Simulation summary

When RhZr32Te31 (space group Cm) (spin-unpolarized) is calculated with r2SCAN, the volumetric mass density is 7.34 g/cm^3, the E_coh is 5.01 eV per atom and the DOS at EF is 0.343 per eV per atom. When CaTh(AsO4)2 (space group I-4m2) is calculated with r2SCAN, the volumetric mass density is 5.45 g/cm^3, the energy relative to the most stable decomposition products is -48 meV per atom and the E_coh is 5.59 eV per atom. In the lab, Ca0.5Th0.5AsO4 (alloy, zircon, I41/amd) shows a density of 5.489 g/cm³ (X-ray density from lattice constants).